Simulation summary

Nb2PtAl3 in P6_3/mmc | DFT-r2SCAN | cell volume per atom: 15.6 Å^3/atom
Mg3YZn3(0001) surface in P6_3/m, film thickness 9.1 Å | DFT-r2SCAN | average nearest-neighbor distance ⟨dNN⟩: 2.693 angstrom | geometric slab thickness excluding atomic radii: 7.431 angstrom | min. internuclear distance: 2.540 angstrom